Calculated properties

With transition-state theory on rev-vdW-DF2//r2SCAN+rVV10, we obtain for the reaction [C4H9S]* + Mo(MeCp)(CO)2(NO) → [C4H9S]Mo(MeCp)(CO)(NO)* + CO (Mo(MeCp)(CO)2(NO) = dicarbonyl(methylcyclopentadienyl)(nitrosyl)molybdenum) at a full inhibitor layer of butanethiol (bound by BuSH → C4H9S* + ½ H2; 5.9 per nm²), less one molecule per cell, on bare molybdenum(110) (1.54 nm² supercell, gas pressure 10 Pa) (remark: not checked against measurements; from a constrained structure, not a true saddle; the top may be a constrained point on the way into the layer; with estimated vibrations) a log10 of the rate constant from the adsorbed state in s⁻¹ at 250 °C of -9.4. With scalar-relativistic r2SCAN, we obtain for the He–Ga pair (neutral atoms, isolated) (best candidate found for the electronic ground state) an energy of the second-lowest electron configuration found relative to the lowest at r = 2.8 Å of 0.24 eV. With r2SCAN+rVV10 with HSE06 band edges, we obtain for a Mg_B center in hexagonal boron nitride (remark: this method missed its lab check on levels) a ZPL energy for electron capture by the 0 charge state of 3.28 eV, a lattice relaxation energy for electron capture by the 0 charge state of 0.54 eV, an average vibrational quantum for electron capture by a centre of charge 0 of 111 meV, a classical ΔEb for nonradiative electron capture at charge 0 of 3.44 eV and a FWHM at 300 K of the luminescence from electron capture by a centre of charge 0 of 0.59 eV. With DD-PBE0 on HSE06 geometries, we obtain for Al on Si's site next to a vacancy of C in 4H-SiC (P63mc) (4H polytype, charge -2, spin 1/2, on the hexagonal site of Si and the quasi-cubic site of C, about Cs symmetry, nucleus: Si with 4 C at 1.87 to 1.90 Å, 3.13 Å from the atom with the most spin, mean of 2 alike) (remark: rough, as it's sensitive to the k-mesh; the isotropic part lacks core polarization) a ²⁹Si isotropic hf coupling (Axx + Ayy + Azz)/3 of -10.1 MHz and a ²⁹Si anisotropic hyperfine parameter b (with A∥ = a + 2b) of -2.32 MHz. With RPBE//rev-vdW-DF2, we obtain for Cp adsorbed on Si-terminated MnP-type RhSi(011) (axes b < a < c) (remark: the same calculation in rev-vdW-DF2 missed its lab check) a formation energy w.r.t. CH4(g) + H2(g) of 6.45 eV. Calculations on gaseous CMe4 (name: neopentane) with binary-encounter-Bethe (BEB) theory on Hartree-Fock orbitals with an ωB97M-V threshold (remark: not checked against measurements) yield a total electron impact ionisation cross-section at 100 eV of 13.7 Å², a total electron impact ionisation cross-section at 200 eV of 10.8 Å², a total electron impact ionisation cross-section at 500 eV of 6.27 Å² and a total electron impact ionisation cross-section at 1000 eV of 3.79 Å². With DFT-PBEsol, we obtain for PdMgCa (Pnma) (DFT-r2SCAN optimised structure, b0 < a0 < c0) an average carrier speed at the Fermi level of 6.59 ×10⁵ m/s. With DFT (r2SCAN), we obtain for a Zn atom (bonded to 4 O; to 5 O without the defect; 2.24 Å from the defect) at an O vacancy (charge 0; the missing O was bonded to 1 In and 3 Zn; nearest metals In at 1.5 Å, Zn at 2.0 Å, Zn at 2.1 Å, Zn at 2.2 Å and Ga at 3.9 Å) in amorphous InGaZnO4 (remark: such values missed their lab check; a learned potential made the glass) a C_Q (e²qQ/h) of ⁶⁷Zn of -15.4 MHz and an EFG tensor asymmetry of 0.77. Calculations on K_i diffusion in wurtzite gallium nitride (path: the lowest for long-range travel within one plane, charge +1) with DFT (r2SCAN) (remark: not checked against measurements) yield a lowest eigenvalue of the saddle-point elastic dipole tensor relative to the orientation-averaged ground state (positive for lattice expansion) of -8.0 eV, an intermediate principal component of the activation elastic dipole, saddle point minus orientation-averaged ground state (positive if it expands the crystal) of 3.2 eV and a max. principal value of the migration dipole tensor, transition state minus orientational average of the ground state (> 0 for expansion) of 4.6 eV. With hybrid DFT (HSE06), we obtain for the B_Ge–Va_Si complex in zinc-blende SiGe (F-43m) (an ordered alloy, charge -1, spin 1, about C3v symmetry, nucleus: B with 3 Si at 2.04 Å, part of the defect, 4.22 Å from the atom with the most spin) (remark: the ground state is unsure; in a test radical the isotropic part was over 25% off the all-electron value) a ¹¹B Fermi contact term A_iso of -0.42 MHz and a dipolar hyperfine coupling T of ¹¹B (A∥ = a_iso + 2T) of -0.28 MHz. With harmonic transition-state theory on optB88-vdW//rev-vdW-DF2, we obtain for the reaction CH2NH2* → CH2* + NH2* on Si-terminated tetragonal WSi2(112) (remark: the same calculation in rev-vdW-DF2 missed its lab check on barriers; the surface itself rearranges) a base-10 logarithm of the per-site reverse rate constant in s⁻¹ at 300 °C and unit coverages of -4.0. With PBE0-D3(BJ) on r2SCAN+rVV10 geometries, we obtain for one Kr atom in a-SiN:H with 20 at.% H (Si44N62H26 model) (diffusion bottleneck in one simulation cell, ring of 8 Si + 8 N, center 1.32 Å from the nearest unperturbed host atom, closest contact d(Kr–H) = 2.33 Å) (remark: not checked against measurements; the glass is a bond-switching model) a bottleneck energy of the easiest permeation path through the glass, relative to the permeant in vacuum of 3.34 eV and a migration barrier from the lowest-energy site to the highest saddle point on the most favorable path through the glass of 2.97 eV.